Compound & Space group & System & Method & Remark & Result & measured \\
\hline
Pd$_5$Zn & P$\bar{6}$2m & - & HSE06 & - & D(E) averaged from about 0.4 eV below to about 0.4 eV above E$_F$ 0.905 states/eV per atom & - \\
Ag$_2$Pd$_5$Te & I4mm & I$_\text{Te}$, 1 in 4 & HISS & - & D(E) averaged from about 0.4 eV below to about 0.4 eV above E$_F$ 0.246 states/eV per atom & - \\
NbTa$_2$W$_5$ & Pmm2 & V$_\text{W}$ (q = 0) (site 2 of 3), 32-atom cell & HSE03 & - & D(E) averaged from about 0.4 eV below to about 0.4 eV above E$_F$ 0.689 states/eV per atom & - \\
BaZnBiSb & C2/m & - & HSE03 & - & D(E) averaged from about 0.4 eV below to about 0.4 eV above E$_F$ 0.172 states/eV per atom & - \\
L10 AlMn & - & - & PBEsol & - & D(E) averaged from about 0.4 eV below to about 0.4 eV above E$_F$ 0.591 states/eV per atom; near-E$_F$ spin polarization -41.39 %; largest on-site spin moment 2.278 μB & AlMn (τ, P4/mmm): ordered moment = 1.94 μB (for Mn) \\
Mg$_{14}$NiZr & P$\bar{6}$m2 & V$_\text{Mg}$ (q = 0) (next to 10 Mg and 2 Zr), 32-atom cell & LDA & - & D(E) averaged from about 0.4 eV below to about 0.4 eV above E$_F$ 0.551 states/eV per atom & - \\
LaMgSn$_6$ & P4/mmm & V$_\text{La}$ (q = 0), 32-atom cell & vdW-DF2 & - & D(E) averaged from about 0.4 eV below to about 0.4 eV above E$_F$ 0.473 states/eV per atom & - \\
Ge$_2$NbNi$_2$W & Pmn2$_1$ & - & WC & - & D(E) averaged from about 0.4 eV below to about 0.4 eV above E$_F$ 0.513 states/eV per atom & - \\
Ba6Mg6In4GaGe & P-62m & - & r²SCAN & doubtful: it relaxed to a cell whose proportions differ from the given one's by over 8% & D(E) averaged from about 0.4 eV below to about 0.4 eV above E$_F$ 0.643 states/eV per atom; arithmetic mean of the Voigt and Reuss shear moduli 13.07 GPa; Young's modulus (Voigt–Reuss–Hill average) 33.91 GPa; elastic stiffness coefficient c$_{11}$ 35.96 GPa; elastic stiffness coefficient c$_{12}$ 20.70 GPa; elastic stiffness coefficient c$_{13}$ 24.01 GPa & - \\
CoSeBr & Pmmn & neutral Se vacancy, 24-atom cell & rVV10 & - & D(E) averaged from about 0.4 eV below to about 0.4 eV above E$_F$ 0.944 states/eV per atom; near-E$_F$ spin polarization -18.68 %; net spin magnetisation per cell 3.759 μB; largest on-site spin moment 1.128 μB & - \\
Co2Pt3Ni & P-3 & neutral Pt vacancy, 36-atom cell & LDA & - & D(E) averaged from about 0.4 eV below to about 0.4 eV above E$_F$ 1.268 states/eV per atom; near-E$_F$ spin polarization -47.23 %; net spin magnetisation per cell 30.38 μB; largest on-site spin moment 1.853 μB & - \\
Sr4Ca2Pt3Li3 & P1 & - & HSE06 & - & D(E) averaged from about 0.4 eV below to about 0.4 eV above E$_F$ 0.483 states/eV per atom; mixing enthalpy with respect to R3m Sr$_2$PtLi and R3m Ca$_2$PtLi 0.682 meV per atom & - \\
AgAl$_2$Cu$_2$ & P4/mbm & - & PBEsol & - & D(E) averaged from about 0.4 eV below to about 0.4 eV above E$_F$ 0.270 states/eV per atom & - \\
Al$_2$Mg$_3$Zn$_9$ & Immm & - & PBEsol & - & D(E) averaged from about 0.4 eV below to about 0.4 eV above E$_F$ 0.300 states/eV per atom & - \\
HfN$_8$Ti$_7$ & C2/m & Mo$_\text{Ti}$ (site 4 of 4), 1 in 21 & HSEsol & doubtful: the cells may differ in a second way, such as a distortion that only some of them made, so their differences needn't come from the stated change & D(E) averaged from about 0.4 eV below to about 0.4 eV above E$_F$ 0.288 states/eV per atom & - \\
C$_4$Si$_3$Ta & Amm2 & Li$_\text{i}$ (q = 0), 32-atom cell & SOGGA & - & D(E) averaged from about 0.4 eV below to about 0.4 eV above E$_F$ 0.282 states/eV per atom & - \\
SeTa$_2$ & - & V$_\text{Ta}$ (q = 0) (13-fold site) in a sheet, 54-atom cell & mBEEF & - & D(E) averaged from about 0.4 eV below to about 0.4 eV above E$_F$ 0.516 states/eV per atom & - \\
Sr3Zr2RuO9 & P4/mmm & neutral O vacancy (site 2 of 4), 30-atom cell & PBEsol & - & D(E) averaged from about 0.4 eV below to about 0.4 eV above E$_F$ 0.196 states/eV per atom; near-E$_F$ spin polarization -29.26 %; net spin magnetisation per cell 1.931 μB; largest on-site spin moment 0.620 μB & - \\
Al$_5$Ir$_4$Nb & P4/mmm & Cd$_\text{Al}$ (site 3 of 3), 1 in 20 & LDA & - & D(E) averaged from about 0.4 eV below to about 0.4 eV above E$_F$ 0.268 states/eV per atom & - \\
Ru$_3$Si$_2$Ta & P4/mmm & - & rev-vdW-DF2 & doubtful: the average over energy may be far from the value at the Fermi level itself, and can even change the other way & D(E) averaged from about 0.4 eV below to about 0.4 eV above E$_F$ 0.533 states/eV per atom & - \\
Ba$_4$In$_2$Zn & I4/mmm & Mg$_\text{Zn}$, 1 in 4 & r²SCAN+SOC & - & D(E) averaged from about 0.4 eV below to about 0.4 eV above E$_F$ 0.897 states/eV per atom & - \\
body-centered cubic Nb & - & As$_\text{Nb}$, 12.5% As & TM & - & D(E) averaged from about 0.4 eV below to about 0.4 eV above E$_F$ 0.699 states/eV per atom & - \\
BrCl$_5$Cs$_2$Ru & I4mm & V$_\text{Br}$ (q = 0), 36-atom cell & r²SCAN & - & D(E) averaged from about 0.4 eV below to about 0.4 eV above E$_F$ 0.363 states/eV per atom; near-E$_F$ spin polarization -91.27 %; net spin magnetisation per cell 6.996 μB; largest on-site spin moment 1.446 μB & - \\
Ag$_5$Au$_4$Pd & P4/mmm & V$_\text{Ag}$ (q = 0) (site 2 of 3), 40-atom cell & r²SCAN+SOC & - & D(E) averaged from about 0.4 eV below to about 0.4 eV above E$_F$ 0.326 states/eV per atom & - \\